The reaction Ru(tmm)(CO)3 → Ru(tmm)(CO)2* + CO* (Ru(tmm)(CO)3 = tricarbonyl(trimethylenemethane)ruthenium) at a full inhibitor layer of thiophene (bound by thiophene → C4H4S*; 2.5 per nm²) on clean (0001) surface of ruthenium (1.57 nm² surface unit cell) was studied in r2SCAN+rVV10 (remark: not checked against measurements; an unconfirmed saddle), where its apparent barrier (transition state vs. separated reactants) equals -0.27 eV, its Ea from the adsorbed state equals 0.59 eV and its ΔETS, inhibited minus uninhibited surface, each at its best site equals 3.66 eV.

The reaction SiMe2(nOct)(NMe2) → SiMe2(nOct)* + NMe2* (SiMe2(nOct)(NMe2) = (dimethylamino)dimethyl(octyl)silane) on amorphous Al2O3 with 7.2×10¹⁴ OH/cm² (2.22 nm² surface unit cell) was studied in rev-vdW-DF2//r2SCAN+rVV10 (remark: r2SCAN+rVV10 missed its lab check on barriers; a lower path may exist; one patch of a glass that a learned potential made; the slab has a lower form), where its apparent barrier (transition state vs. separated reactants) equals 0.48 eV.

The reaction WF6 → WF5* + F* at a full inhibitor layer of bis(dimethylamino)dimethylsilane (bound by SiMe2(NMe2)2 + H* → SiC4H12N* + C2H7N; 2.1 per nm²) on amorphous SiO2 with 4.1 OH per nm² (1.45 nm² cell) was studied in r2SCAN+rVV10 (remark: not checked against measurements; an unconfirmed saddle; one patch of a glass that a learned potential made; the slab has a lower form), where its apparent barrier (transition state vs. separated reactants) equals 1.05 eV, its Ea from the adsorbed state equals 1.49 eV and its ΔETS, inhibited minus uninhibited surface, each at its best site equals 0.77 eV.

The reaction Ru(acac)2(CO)2 → C12H13O6Ru* + H* (by C-H scission; Ru(acac)2(CO)2 = bis(acetylacetonato)dicarbonylruthenium) on clean (110) surface of tungsten (1.48 nm² surface unit cell) was studied in r2SCAN+rVV10 (remark: this method missed its lab check on barriers; a lower path may exist), where its apparent barrier (transition state vs. separated reactants) equals -4.38 eV.

The reaction Mo(cht)(CO)3 → Mo(cht)(CO)2* + CO* (Mo(cht)(CO)3 = tricarbonyl(cycloheptatriene)molybdenum) at a full inhibitor layer of aniline (bound by aniline → C6H6N* + ½ H2; 2.6 per nm²) on bare Mo(110) (1.54 nm² cell) was studied in rev-vdW-DF2//r2SCAN+rVV10 (remark: not checked against measurements; a higher saddle may lie on the way; from a constrained structure, not a true saddle), where its apparent barrier (transition state vs. separated reactants) equals 1.41 eV and its ΔETS, inhibited minus uninhibited surface, each at its best site equals 6.35 eV.

Within rev-vdW-DF2//r2SCAN+rVV10, the reaction O-[C4H12NSi]* + HfCp2Cl2 → O-Hf(C5H5)2Cl* + [C4H12NSi]Cl (HfCp2Cl2 = dichlorobis(cyclopentadienyl)hafnium) at a full inhibitor layer of bis(dimethylamino)dimethylsilane (bound by SiMe2(NMe2)2 + H* → SiC4H12N* + C2H7N; 1.7 per nm²), less one molecule per cell, on amorphous HfO2 with 6.7×10¹⁴ OH/cm² (1.19 nm² surface unit cell) (remark: not checked against measurements; an unconfirmed saddle; one patch of a glass that a learned potential made) is found to have an apparent barrier (transition state vs. separated reactants) of 1.38 eV and an Ea from the adsorbed state of 2.56 eV.

The reaction O-H* + HfCl4 → O-HfCl3* + HCl at a full inhibitor layer of aniline (bound by aniline + OH* → C6H6N* + H2O; 2.3 per nm²), less one molecule per cell, on monoclinic ZrO2(-111), hydroxylated (4.5 bridging OH per nm²) (1.33 nm² surface unit cell) was studied in optB88-vdW//r2SCAN+rVV10 (remark: not checked against measurements; from a constrained structure, not a true saddle; the true top may be higher), where its apparent barrier (transition state vs. separated reactants) equals -1.85 eV, its Ea from the adsorbed state equals 0.84 eV and its ΔETS, inhibited minus uninhibited surface, each at its best site equals 0.26 eV.

Within r2SCAN+rVV10, the reaction Hf(NMe2)4 → C8H23HfN4* + H* (by C-H scission; Hf(NMe2)4 = tetrakis(dimethylamido)hafnium) at a full inhibitor layer of aniline (bound by aniline + OH* → C6H6N* + H2O; 3.8 per nm²), less one molecule per cell, on disordered RuO2/Ru(0001) with 3.8 OH nm⁻², a stand-in for ruthenium's native oxide (1.57 nm² surface unit cell) (remark: not checked against measurements; its electronic state is in doubt; one patch of a glass that a learned potential made) is found to have an apparent barrier (transition state vs. separated reactants) of -0.31 eV, an Ea from the adsorbed state of 0.70 eV, a ΔETS, inhibited minus uninhibited surface, each at its best site of 2.00 eV and an adsorbed-product state energy with respect to the isolated reactants of -1.52 eV.

Within optB88-vdW//r2SCAN+rVV10, the reaction N-H* + Ru(EtCp)(dmpd) → N-Ru(dmpd)* + EtCpH (Ru(EtCp)(dmpd) = (2,4-dimethylpentadienyl)(ethylcyclopentadienyl)ruthenium) at a full inhibitor layer of acetylacetone (enol) (bound by Hacac + NH2* → C5H7O2* + NH3; 3.4 per nm²), less one molecule per cell, on amorphous Si3N4 with 4.3 NH2 and 4.3 NH per nm² (1.16 nm² cell) (remark: not checked against measurements; a spectator ligand has slipped on or left its metal; its edge-sharing tetrahedra may be unusually reactive; one patch of a glass that a learned potential made; the slab has a lower form) is found to have an apparent barrier (transition state vs. separated reactants) of 2.22 eV, a ΔETS, inhibited minus uninhibited surface, each at its best site of 1.39 eV and an adsorbed-product state energy with respect to the isolated reactants of 1.47 eV.

The reaction [C6H6N]* + Hf(NMe2)4 → NMe2* + [C6H6N]Hf(NMe2)3 (Hf(NMe2)4 = tetrakis(dimethylamido)hafnium) at a full inhibitor layer of aniline (bound by aniline + OH* → C6H6N* + H2O; 4.2 per nm²), less one molecule per cell, on OH-covered Cu2O(100) (5.6 bridging OH per nm²), a model for native Cu oxide (1.43 nm² surface unit cell) was studied in rev-vdW-DF2//r2SCAN+rVV10 (remark: not checked against measurements; a higher saddle may lie on the way; an unconfirmed saddle), where its apparent barrier (transition state vs. separated reactants) equals 1.81 eV and its Ea from the adsorbed state equals 2.58 eV.

The reaction Hf(NMe2)4 → C8H23HfN4* + H* (by C-H scission; Hf(NMe2)4 = tetrakis(dimethylamido)hafnium) at a full inhibitor layer of pyridine (bound by pyridine → C5H4N* + ½ H2; 4.7 per nm²), less one molecule per cell, on bare Cu(111) (1.48 nm² cell) was studied in optB88-vdW//r2SCAN+rVV10 (remark: not checked against measurements; from a constrained structure, not a true saddle), where its apparent barrier (transition state vs. separated reactants) equals 0.32 eV and its Ea from the adsorbed state equals 1.49 eV.

The reaction Si-C + H2 → Si-H + H-C of one molecule with one Si-C bond in bridged organosilica glass (SiCOH) with 25% CH2 and 75% O bridges (simulated as Si32C16O48H32) (minimum encountered when sampling such bonds) was studied in r2SCAN+rVV10 (remark: barely checked against measurements; the glass is a bond-switching model; probably about 0.2 eV too low, to judge by coupled cluster on molecules), where its barrier height ΔE‡ relative to the infinitely separated molecule and glass equals 2.59 eV.

Within r2SCAN+rVV10, the reaction NH3(g) → NH2* + H* (dissociative adsorption) at the two atoms of one dimer (bare Ge and bare Ge) on clean Si(001)-2×1 (2.36 nm² cell) (remark: this method missed its lab check on barriers) is found to have an apparent activation energy (TS relative to the separated reactants) of 0.08 eV and an Ea,rev of 1.16 eV.

The reaction Si-O + HCl → Si-Cl + H-O of one molecule with one Si-O bond in amorphous Si36F8O68 representing fluorosilicate glass (SiOF) with 7 at.% F (at one 1.59 Å bond picked as typical, with the attacked Si bonded to 1 F and 3 O, and the leaving O to 2 Si at an angle of 153° to the bond) was studied in r2SCAN+rVV10 (remark: barely checked against measurements; the glass is a bond-switching model; probably about 0.2 eV too low, to judge by coupled cluster on molecules; the attacked bond doesn't fully break), where its barrier height ΔE‡ relative to the infinitely separated molecule and glass equals 1.69 eV and its ΔE‡ relative to the molecule's lowest minimum beside the bond equals 2.01 eV.

Within PBE0-D3(BJ) on r2SCAN+rVV10 geometries, the reaction Si-O + NH3 → Si-NH2 + H-O of one molecule with one Si-O bond in amorphous porous organosilicate (SiCOH) with a 2:3 molar ratio of methyl groups to silicon (Si27C18O45H54 structural model) (at a typical Si–O–Si linkage of 141°, breaking bond 1.62 Å, target Si bonded to 3 O and 1 C, leaving O to 2 Si) (remark: barely checked against measurements; the glass is a bond-switching model; probably about 0.2 eV too low, to judge by coupled cluster on molecules) is found to have a barrier height ΔE‡ relative to the infinitely separated molecule and glass of 1.62 eV and a ΔE‡ relative to the molecule's lowest minimum beside the bond of 1.91 eV.

Within rev-vdW-DF2 on r2SCAN+rVV10 geometries, the reaction Si-H + HF → Si-F + H2 of one molecule with one Si-H bond in hydrogenated a-SiC containing 42 atom % H (Si40C44H60 supercell) (at one bond of length 1.49 Å chosen for a low saddle-point energy, nearest-neighbour distances of the attacked Si 1.49 Å (H) and 1.85, 1.93, 1.97 Å (C), leaving H coordinated to 1 Si) (remark: barely checked against measurements; the glass is a bond-switching model; probably about 0.2 eV too low, to judge by coupled cluster on molecules) is found to have a barrier height ΔE‡ relative to the infinitely separated molecule and glass of 0.83 eV and a ΔE‡ relative to the molecule's lowest minimum beside the bond of 1.10 eV.